## non-crystalline InGaZnO4, Zn atom (bonded to 4 O and 1 H; to 5 O without the defect; 1.75 Å from the defect) at interstitial H (charge -1; as H on metal; nearest metals Zn at 1.6 Å, Zn at 1.8 Å, Ga at 2.6 Å, Zn at 2.7 Å and In at 3.2 Å)
LAK on r2SCAN geometries results
remark: such values missed their lab check; a learned potential made the glass; usually not the lowest form at this charge
⁶⁷Zn NMR quadrupolar coupling parameter C_Q: -15.3 MHz